Calculated properties

compound	space group	case	functional	remark	maximum zone-center phonon frequency (no LO-TO splitting) [1/cm]
ZrCoNiSi2	No. 119	under uniaxial strain of -1% in the [001] direction	PET-OMat-S (machine-learned potential)	without LO-TO splitting	480